formula & space group & system & theory & remark & computed energy of the lowest unoccupied state relative to the highest occupied state [eV] \\
\hline
ScMoO$_4$F & #12 & neutral F$_\text{i}$, 28 atoms/cell & HSE06 hybrid DFT & doubtful & 0.129 \\
Cd9AlZn14O24 & P31m & - & r2SCAN meta-GGA & - & 0.000 \\